## CsRbOsO₄ (space group I-4)
MACE-MPA-0 (machine-learned potential) results
heat of formation: -1.5 eV per atom

## Tl₃AgH₄ (space group Imm2)
WC results
heat of formation: 0.3 eV per atom